DFT results

| formula | symmetry | case | method | remark | result |
|---|---|---|---|---|---|
| loss of one F atom from adsorbed BH2F to the Ru(0001) surface, leaving BH2* and F* | - | - | harmonic transition-state theory on rev-vdW-DF2 | this method missed its lab check on barriers | common logarithm of the rate constant of the back reaction in s⁻¹ per site, at 300 °C and unit coverages 9.0; log10 of the reactive sticking coefficient at 300 °C 0.0 |
| single W adatom on the W_0.75Mn_0.25 surface alloy on W(110) (alloyed in the top layer only) | - | - | DFT-PBEsol | the added element's arrangement is assumed | d(ad–Mn), shortest, most stable site 2.22 angstrom; vertical distance above the outermost atom of the clean surface, at the minimum-energy site 1.57 angstrom; Bader partial charge at the energetically preferred site -0.13 e; abs(ms) of the adatom from Hirshfeld partitioning, lowest-energy adsorption site 0.02 Bohr magnetons |
| N DB with two Ga back bonds and one Al back bond near the Si3N4/Al0.25Ga0.75N interfaces on the polar faces | - | 0.8 Å into the Al0.25Ga0.75N from interface 2, the N face, (000-1), of Al0.25Ga0.75N against Si3N4, total charge 0, reaction: N• + H2 → N-H + H | DFT-r2SCAN | one path at one site in one model; the released atom ends up bonded, not free; not checked against measurements | reaction energy (negative = exothermic) -0.56 eV |
| amorphous InGaZnO4 | - | Ga atom (bonded to 5 O; 3.56 Å from the defect) at an O vacancy holding two H (charge 0; as two H on metals; the missing O was bonded to 2 In and 1 Ga; nearest metals In at 2.0 Å, Ga at 2.0 Å, In at 2.9 Å, Ga at 3.6 Å and Ga at 3.9 Å) | HSE06 on r²SCAN geometries | such values missed their lab check; a learned potential made the glass; includes a lasting rearrangement of the glass; the sign means little, as η is near 1 | C_Q (e²qQ/h) of ⁷¹Ga -21.2 MHz |
| quartz (silica) | P3221, No. 154 | C–H defect pair (C_O–H_i), net spin moment: 1 μB for charge 0, 0 μB for charge -1 | HISS | this method missed its lab check | charge-state transition level (0/1−) referenced to the VBM 5.99 eV; charge-state transition level (0/1−) under the CBM 2.98 eV |
| O ingress at the Si-terminated (112) face of MoSi2 (tetragonal) | - | weakest-bound atom of a 4.8 atoms/nm² O adlayer (4 per supercell), from its preferred adsorption site to its preferred subsurface site in the top 2.15 Å, others still adsorbed | RPBE on rescaled rev-vdW-DF2 geometries | not checked against measurements; a lower route may have been missed | overall barrier height excluding zero-point energy 2.68 eV |
| the aqueous oxidation of the Ga-As bond of Ga(OH)2(H2O)-AsH2 (a cluster model of GaAs) by H2O2 | - | 2 further explicit waters, etchant at 1 mol/L, multistep oxidation | PBE0-D3(BJ)/SMD//B3LYP-D4 | this method missed its lab check; B3LYP-D4 and ωB97M-V disagree, so the saddle may be misplaced; the metal has fewer neighbors than in many solids, so may react far more easily than its film; the metal may hold too few waters; ωB97M-V's barriers on metals are below measured ones | ΔG‡ at 25 °C (maximum rise in G from the reactants or any prior minimum) 88.2 kJ/mol; log10(k_Eyring/s⁻¹) per bond at 25 °C with 1 mol/L etchant -2.7 |
| non-crystalline HfO2 with 6.7 surface OH groups per square nanometer | - | reaction O-H* + Hf(NEtMe)4 → O-Hf(NEtMe)3* + HNEtMe (Hf(NEtMe)4 = tetrakis(ethylmethylamido)hafnium) at a full inhibitor layer of butanethiol (bound by BuSH + OH* → C4H9S* + H2O; 3.3 per nm²), less one molecule per cell,, 1.19 nm² supercell | r²SCAN+rVV10 | not checked against measurements; one patch of a glass that a learned potential made | transition-state energy relative to the separated reactants -0.99 eV; energy barrier with respect to the adsorbed state 0.15 eV; inhibitor-induced shift in transition-state energy (inhibited minus uninhibited surface, each at its best site) 1.16 eV; reaction energy to the adsorbed products, relative to the separated reactants -1.68 eV; overall reaction energy, separated reactants to separated products -1.40 eV |